Calculated properties

At the r²SCAN level, Ti2TaB6 (space group P6/mmm) shows a resistivity from phonons at 300 K (in the basal plane) of 5.314 μΩ cm, a resistivity from phonons at 300 K (along c) of 5.290 μΩ cm, an electron-phonon coupling constant λ of 0.259 and an electrons' mean free path at 300 K of 19.15 nm.
At the r²SCAN level, Al4MgSr (space group P6/mmm, No. 191) shows a resistivity from phonons at 300 K (in the basal plane) of 12.46 μΩ cm, a resistivity from phonons at 300 K (along c) of 39.03 μΩ cm, an electron-phonon coupling constant λ of 0.668 and an electrons' mean free path at 300 K of 7.441 nm.